## α-quartz SiO2(0001) with 9.7 geminal silanols per nm², etch step (*O)2Si(OH)2 + HF(g) + NH3(g) → (*O)SiF(OH)2 + *OH + NH3(g) (HF breaking the Si-O back bond, with NH3 as the proton's relay), 1.44 nm² cell
r²SCAN+rVV10 results
remark: not checked against measurements; a better way to the gas may need less
E_des of the gaseous product: 0.66 eV